Computed values

* wurtzite mercuric sulfide: PBEsol total energy with respect to the R3m structure 0.02 meV/atom